Computed values

r²SCAN run on amorphous InGaZnO4, O atom (bonded to 1 In and 3 Zn; 3.80 Å from the defect) at an O vacancy (charge 0; the missing O was bonded to 3 In and 1 Ga; nearest metals In at 1.8 Å, In at 2.0 Å, In at 2.2 Å, Ga at 2.4 Å and Ga at 3.3 Å) (remark: such values missed their lab check; a learned potential made the glass; the sign means little, as η is near 1) finished: NQCC C_Q for ¹⁷O = -1.35 MHz, quadrupolar asymmetry parameter η_Q = 0.94